First-principles data

BaAl4 [I4/mmm], neutral Ba vacancy, under +1.5% of biaxial strain in the (001) plane, 25-atom cell, Al-rich by GGA-PBEsol (remark: doubtful: it includes the strain energy of another functional's geometry) => formation energy 2.18 eV
MgAu2SiO4 [P-3m1], neutral Mg vacancy, 32-atom cell, from the pure elements by PET-OMat-S (machine-learned potential) => formation energy 7.60 eV
In8Se5S3 [#6], neutral S vacancy (VS) (site 3 of 3), 32-atom cell, from the pure elements by MACE-MPA-0+D3(BJ) (machine-learned potential) => formation energy 2.62 eV
Hf2Ti3CN4 [#166], neutral Ti vacancy (VTi) (site 2 of 2), 40-atom cell, from the pure elements by PET-OMAD-S (machine-learned potential) => formation energy 3.85 eV